Within N12, Ba substituting for Rb in RbCuC2 (space group P42/mmc) (1 in 8) (remark: doubtful: it includes the strain energy of another functional's geometry) is found to have a substitution energy of -0.37 eV.

Within r2SCAN, a neutral rhodium-on-aluminum antisite defect (Rh(Al)) in Hf₃RhCu₂Al₃ intermetallic (space group P31m, trigonal) (54-atom cell, from the pure elements) is found to have a formation energy of 0.86 eV.

Within PET-MAD-S 1.6 (machine-learned potential), the (010) face of potassium lithium thorium sulfide (K₂Li₂ThS₄) (space group C2/m, monoclinic) (6.2 Å film) is found to have a surface energy of 0.80 J/m2.

A two-dimensional crystal of Nb₂Mo₂S₃Se₅ (space group Cm, monoclinic) (1 layer) was studied in r2SCAN+D3(BJ), where its mean distance to the nearest neighbour equals 2.484 Å, its height between the outermost atoms equals 3.465 Å, its lattice constant a equals 3.336 Å and its lattice constant b equals 11.55 Å.

ε-indium(II) selenide was studied in rev-vdW-DF2, where its volume equals 29.9 Å³/atom.

A neutral platinum vacancy defect (Vac(Pt)) in Pt₃Ag₅ intermetallic (space group R3̄m, rhombohedral) (32-atom cell, Pt-rich) was studied in PBEsol, where its formation energy equals 1.61 eV.

Within vdW-DF2, the (112̄0) face of Nb₄GeC₂Sb (space group P6̄m2, hexagonal) (6.5 Å film) is found to have a work function of 3.99 eV.

A germanium atom occupying an antimony lattice site (Ge(Sb)) in francium manganese antimonide (FrMnSb) (space group P4/nmm, tetragonal) (1 in 8) was studied in GAM, where its net spin moment of the cell equals 0.928 μB and its largest spin moment on one atom equals 4.198 μB.

An arsenic atom occupying a nitrogen lattice site (As(N)) (site 2 of 2) in beta-tantalum heminitride (1 in 9) was studied in SG4, where its density of states within about 0.4 eV of the Fermi level equals 0.397 states/eV per atom.

Within r2SCAN+D3(BJ)-ATM, 6H-zinc monosulfide (space group P6₃mc, hexagonal) is found to have a computed widest gap near the Fermi level of 2.778 eV and a computed gap between filled and empty levels of 2.778 eV. Measurements on it find a band gap of 3.84 eV (6H).

A neutral vanadium-on-strontium antisite defect in strontium nickel vanadium oxide (SrNi₂V₂O₈) (space group R3̄, rhombohedral) (52-atom cell) was studied in r2SCAN, where its mean outward shift of the defect site's first shell of neighbours equals 0.007 Å and its largest shift of a host atom equals 0.454 Å.

Within r2SCAN+SOC, the (010) face of VMo intermetallic (space group Pmmn, orthorhombic) (13.0 Å film) is found to have a work function of 4.70 eV.

A neutral native strontium interstitial (Srᵢ) in barium strontium vanadium oxide (Ba₂SrV₂O₈) (space group R3̄m, rhombohedral) (26-atom cell) was studied in PBEsol, where its net spin moment of the cell equals 2 μB and its largest spin moment on one atom equals 0.661 μB.

PtPd₁₄Bi intermetallic (space group Amm2, orthorhombic) was studied in MS0, where its density of states within about 0.4 eV of the Fermi level equals 1.417 states/eV per atom.

The (100) surface of MgPb2Sn2Se5 (space group Imm2) (8.3 Å film) was studied in BLYP, where its ionization energy equals 4.27 eV.

VNiGa intermetallic (space group P6₃/mmc, hexagonal) was studied in HSE03, where its computed band gap equals 0.00 eV.

Within BEEF-vdW, a neutral osmium-on-yttrium antisite defect (Os(Y)) in yttrium osmium boride (YOs₃B₂) (space group P6/mmm, hexagonal) (36-atom cell, from the pure elements) (remark: doubtful: it includes the strain energy of another functional's geometry) is found to have a formation energy of 3.00 eV.

A neutral antimony vacancy defect (Vac(Sb)) (site 2 of 2) in Ba₈Sb₅Te (space group I4̄, tetragonal) (28-atom cell) was studied in r2SCAN (remark: doubtful: the average over energy may be far from the value at the Fermi level itself, and can even change the other way), where its density of states within about 0.4 eV of the Fermi level equals 0.104 states/eV per atom.

Within r2SCAN, the (100) face of lanthanum cobalt antimonide (LaCoSb₂) (space group P4/nmm, tetragonal) (8.7 Å film) is found to have a mean distance to the nearest neighbour of 2.713 Å, a distance between the film's outermost nuclei of 7.138 Å and a shortest distance between two atoms of 2.472 Å.

The (100) face of Ag₄Cu₃ intermetallic (space group I4mm, tetragonal) (7.1 Å film) was studied in PBEsol, where its work function equals 4.40 eV.

A niobium atom occupying a ruthenium lattice site (Nb(Ru)) in C54 RuAl₂ (1 in 8) was studied in HSE12 (remark: doubtful: the moment doesn't fit the electron count, so bands are partly filled on this k-mesh), where its computed gap between filled and empty levels equals 0.000 eV, its net spin moment of the cell equals 2.75 μB and its largest spin moment on one atom equals 1.157 μB.

Within r2SCAN+rVV10, a neutral selenium vacancy defect (Va(Se)) (next to 3 V) in manganese vanadium selenide (MnVSe₃) (space group Pm, monoclinic) (30-atom cell) is found to have a density of states within about 0.4 eV of the Fermi level of 0.494 states/eV per atom, a spin polarisation near the Fermi level of 1.04 %, a net spin moment of the cell of 0.382 μB and a largest spin moment on one atom of 4.022 μB.

Y6P2SbAs3 (space group Cm) was studied in HSE06, where its computed band gap equals 0.00 eV.

Within optB86b-vdW, a neutral Y vacancy in Mg2YBiO6 (space group R3) (40-atom cell) is found to have a net spin moment of the cell of 3 μB and a largest spin moment on one atom of 0.544 μB.